First-principles data

## Y3Ag3Zn8 [Immm]
r2SCAN results
interband imaginary permittivity ε″ at 0.5 eV: 86
interband imaginary permittivity ε″ at 0.75 eV: 66
interband imaginary permittivity ε″ at 1 eV: 53
interband imaginary permittivity ε″ at 1.25 eV: 37
interband imaginary permittivity ε″ at 1.5 eV: 27
interband imaginary permittivity ε″ at 2 eV: 16

## HfPt5Zn4 [P4/mmm]
r2SCAN results
interband imaginary permittivity ε″ at 3 eV: 8.8
interband imaginary permittivity ε″ at 5 eV: 8.6

## PtAuZn2 [I4/mmm]
r2SCAN results
interband imaginary permittivity ε″ at 3 eV: 10
interband imaginary permittivity ε″ at 5 eV: 6.2

## Sc5ZrAs6 [C2/m]
r2SCAN results
interband imaginary permittivity ε″ at 0.5 eV: 2.3
interband imaginary permittivity ε″ at 0.75 eV: 5.2
interband imaginary permittivity ε″ at 1 eV: 8.9
interband imaginary permittivity ε″ at 1.25 eV: 9.8
interband imaginary permittivity ε″ at 1.5 eV: 10
interband imaginary permittivity ε″ at 2 eV: 13